{"compound": "TaAs", "space_group": "I41md", "method": "r²SCAN", "nearest neighbours (Ta–As) [Å]": 2.61}
{"compound": "AgTmS₂", "space_group": "I4₁md", "method": "r²SCAN", "nearest neighbours (Tm–S) [Å]": 2.67, "nearest neighbours (Ag–S) [Å]": 2.68}
{"compound": "Ba3MgSb2O9", "space_group": "P63/mmc", "method": "r²SCAN", "nearest neighbours (Sb–O) [Å]": 1.93, "nearest neighbours (Mg–O) [Å]": 2.10, "nearest neighbours (Ba–O) [Å]": 2.93}
{"compound": "double perovskite neodymium magnesium titanate", "method": "r²SCAN", "nearest neighbours (Ti–O) [Å]": 1.96, "nearest neighbours (Mg–O) [Å]": 2.06, "nearest neighbours (Nd–O) [Å]": 2.35}
{"compound": "AlNiAgF₆", "space_group": "P-31c", "method": "r2SCAN+U", "nearest neighbours (Al–F) [Å]": 1.82, "nearest neighbours (Ni–F) [Å]": 2.01, "nearest neighbours (Ag–F) [Å]": 2.47}
{"compound": "ScYSi₂O₇", "space_group": "C2", "method": "r²SCAN", "nearest neighbours (Si–O) [Å]": 1.62, "nearest neighbours (Sc–O) [Å]": 2.11, "nearest neighbours (Y–O) [Å]": 2.22}
{"compound": "Sr3ZnNb2O9", "space_group": "P-3m1", "method": "r²SCAN", "nearest neighbours (Nb–O) [Å]": 1.91, "nearest neighbours (Zn–O) [Å]": 2.06, "nearest neighbours (Sr–O) [Å]": 2.82}
{"compound": "In2Te3", "space_group": "Imm2", "method": "r2SCAN+rVV10", "nearest neighbours (In–Te) [Å]": 2.73}
{"compound": "Na3AgO2", "space_group": "Ibam", "method": "r²SCAN", "nearest neighbours (Ag–O) [Å]": 2.09, "nearest neighbours (Na–O) [Å]": 2.35}
{"compound": "U₄LuO₄S₅", "space_group": "I4/mmm", "method": "r²SCAN", "nearest neighbours (U–O) [Å]": 2.30, "nearest neighbours (Lu–S) [Å]": 2.63, "nearest neighbours (U–S) [Å]": 2.91}
{"compound": "CaPbF₆ (calcium hexafluoroplumbate(IV))", "space_group": "Fm-3m", "method": "r²SCAN", "nearest neighbours (Pb–F) [Å]": 2.07, "nearest neighbours (Ca–F) [Å]": 2.24}
{"compound": "MoGaSbO₆", "space_group": "P4₂nm", "method": "r²SCAN", "nearest neighbours (Ga–O) [Å]": 1.98, "nearest neighbours (Sb–O) [Å]": 1.99, "nearest neighbours (Mo–O) [Å]": 2.00}
{"compound": "Ru₂CsAs₂", "space_group": "I4/mmm", "method": "r²SCAN", "nearest neighbours (Ru–As) [Å]": 2.42, "nearest neighbours (Cs–As) [Å]": 3.73}
{"compound": "Mg2HgZn2Se5", "space_group": "I-4m2", "method": "r2SCAN+rVV10", "nearest neighbours (Zn–Se) [Å]": 2.46, "nearest neighbours (Mg–Se) [Å]": 2.56, "nearest neighbours (Hg–Se) [Å]": 2.65}
{"compound": "AgInSe₂ (silver indium diselenide)", "space_group": "R3m", "method": "r2SCAN+rVV10", "nearest neighbours (In–Se) [Å]": 2.51, "nearest neighbours (Ag–Se) [Å]": 2.55}
{"compound": "CuTlAsO₄", "space_group": "C2/c", "method": "r²SCAN", "nearest neighbours (As–O) [Å]": 1.66, "nearest neighbours (Cu–O) [Å]": 1.91, "nearest neighbours (Tl–O) [Å]": 2.56}
{"compound": "Sc₂AsTe", "space_group": "P6₃/mmc", "method": "r²SCAN", "nearest neighbours (Sc–As) [Å]": 2.71, "nearest neighbours (Sc–Te) [Å]": 2.98}
{"compound": "La₂H₅", "space_group": "I4₁/amd", "method": "r²SCAN", "nearest neighbours (La–H) [Å]": 2.40, "nearest neighbours (H–H) [Å]": 2.50}
{"compound": "Ti₃La₂O₉", "space_group": "C2/m", "method": "r²SCAN", "nearest neighbours (Ti–O) [Å]": 1.85, "nearest neighbours (La–O) [Å]": 2.55}
{"compound": "ZnSiAsP", "space_group": "I2₁2₁2₁", "method": "r²SCAN", "nearest neighbours (Si–P) [Å]": 2.27, "nearest neighbours (Si–As) [Å]": 2.35, "nearest neighbours (Zn–P) [Å]": 2.38}
{"compound": "PtMgF₆", "space_group": "R-3", "method": "r²SCAN", "nearest neighbours (Pt–F) [Å]": 1.94, "nearest neighbours (Mg–F) [Å]": 1.99}
{"compound": "sodalite-type Li₄Be₃P₃O₁₂Br", "method": "r²SCAN", "nearest neighbours (P–O) [Å]": 1.54, "nearest neighbours (Be–O) [Å]": 1.62, "nearest neighbours (Li–O) [Å]": 1.96, "nearest neighbours (Li–Br) [Å]": 2.56}
{"compound": "HfTi2Sb", "space_group": "Cmcm", "method": "r²SCAN", "nearest neighbours (Ti–Ti) [Å]": 2.79, "nearest neighbours (Ti–Sb) [Å]": 2.87, "nearest neighbours (Hf–Sb) [Å]": 2.91}
{"compound": "BiTaO₄ (bismuth orthotantalate)", "space_group": "I4₁/a", "method": "r²SCAN", "nearest neighbours (Ta–O) [Å]": 1.87, "nearest neighbours (Bi–O) [Å]": 2.44}
{"compound": "FeNa₃O₃", "space_group": "P2₁/c", "method": "r2SCAN+U", "nearest neighbours (Fe–O) [Å]": 1.86, "nearest neighbours (Na–O) [Å]": 2.28}
{"compound": "HgIn4Te3", "space_group": "P2/c", "method": "r2SCAN+rVV10", "nearest neighbours (Hg–In) [Å]": 3.01, "nearest neighbours (In–Te) [Å]": 3.06}
{"compound": "olivine-type SnMg₂S₄", "method": "r²SCAN", "nearest neighbours (Sn–S) [Å]": 2.37, "nearest neighbours (Mg–S) [Å]": 2.55}
{"compound": "calcite-type AlBO3", "space_group": "R-3c", "method": "r²SCAN", "nearest neighbours (B–O) [Å]": 1.38, "nearest neighbours (Al–O) [Å]": 1.93}
{"compound": "Hg₃TeSe₂", "space_group": "Cc", "method": "r2SCAN+rVV10", "nearest neighbours (Hg–Se) [Å]": 2.65, "nearest neighbours (Hg–Te) [Å]": 2.80}
{"compound": "NiCaH₃BP₂O₁₀", "space_group": "C2/c", "method": "r2SCAN+U", "nearest neighbours (H–O) [Å]": 0.97, "nearest neighbours (B–O) [Å]": 1.45, "nearest neighbours (P–O) [Å]": 1.51, "nearest neighbours (Ni–O) [Å]": 2.03, "nearest neighbours (Ca–O) [Å]": 2.41}
{"compound": "Ba2SmOsO6", "space_group": "Fm-3m", "method": "r²SCAN", "nearest neighbours (Os–O) [Å]": 1.96, "nearest neighbours (Sm–O) [Å]": 2.28, "nearest neighbours (Ba–O) [Å]": 3.00}
{"compound": "W₂ZnCuSr₄O₁₂", "space_group": "P4/m", "method": "r²SCAN", "nearest neighbours (W–O) [Å]": 1.91, "nearest neighbours (Cu–O) [Å]": 2.00, "nearest neighbours (Zn–O) [Å]": 2.03, "nearest neighbours (Sr–O) [Å]": 2.59}